bare Pt(111), reaction [C5H14NSi]* + HfCl4 → Cl* + [C5H14NSi]HfCl3* at a full inhibitor layer of (dimethylamino)trimethylsilane (bound by SiMe3(NMe2) → SiC5H14N* + ½ H2; 1.8 per nm²), 1.67 nm² cell
functional: r²SCAN+rVV10
q_Bader of the reacting Pt atom at the transition state: 0.10 e
q_Bader of the reacting N atom at the transition state: -1.47 e
q_Bader of the reacting Hf atom at the transition state: 2.34 e
q_Bader of the reacting Cl atom at the transition state: -0.47 e